Calculated properties

r²SCAN run on heavily zinc-doped 4H-SiC (P6_3mc) with 1.56% silicon-site substitution (7.6×10²⁰ cm⁻³), periodic neutral dopants, site beside 4 C (hexagonal), r2SCAN lattice of the undoped material, dopant site symmetry 3m (remark: not checked against measurements; another form is close in energy, and other methods may prefer it) finished: mean lattice strain Δa/a on cell relaxation = 0.119 %, c-axis strain εc for an unconstrained cell = 0.148 %, strain ⊥ c expected on cell optimisation = 0.105 %, fractional lattice constant change divided by dopant number density = 1.58 Å^3, computed bandgap shift caused solely by the dopants' lattice strain = -0.002 eV
r²SCAN run on Pb-substituted ZnO (P63mc, Zn-site dopant fraction 2.78%, dopant concentration 1.2×10²¹ cm⁻³), periodic dopants in charge state q = 0, undoped lattice parameters from r2SCAN (remark: not checked against measurements) finished: mean lattice strain Δa/a on cell relaxation = 0.514 %, c-axis strain εc for an unconstrained cell = 0.684 %, strain ⊥ c expected on cell optimisation = 0.428 %, fractional lattice constant change divided by dopant number density = 4.37 Å^3, computed bandgap shift caused solely by the dopants' lattice strain = -0.026 eV
r²SCAN run on AlP (F-43m) with Si on 1.56% of the Al sites (3.8×10²⁰ cm⁻³), periodic array of neutral dopants, at the undoped r2SCAN lattice (remark: not checked against measurements) finished: mean lattice strain Δa/a on cell relaxation = -0.098 %, fractional lattice constant change divided by dopant number density = -2.59 Å^3, computed bandgap shift caused solely by the dopants' lattice strain = -0.005 eV
r²SCAN run on AlP (F-43m) with Se on 6.25% of the P sites (1.5×10²¹ cm⁻³), periodic array of neutral dopants, at the undoped r2SCAN lattice (remark: not checked against measurements) finished: mean lattice strain Δa/a on cell relaxation = 0.102 %, fractional lattice constant change divided by dopant number density = 0.67 Å^3, computed bandgap shift caused solely by the dopants' lattice strain = 0.005 eV